- a single Mo adatom on Co(0001) with Pt in a quarter of its top layer: RPBE (remark: functionals disagree on its spin; the added element's arrangement is assumed) adatom–Co bond length (shortest) at the most stable site 2.25 Å, perpendicular height over the clean surface's highest atom, in the most favorable site 1.42 Å, QTAIM (Bader) charge at the minimum-energy site 0.51 e, magnitude of the Hirshfeld atomic spin population N↑ − N↓ of the adatom at the minimum-energy site 1.14 Bohr magnetons